Computed values

We ran HSE12s on the (010) surface of Rb2CuVS4 (space group Fddd) (6.6 Å film) and found that its calculated minimum direct energy gap is 2.647 eV.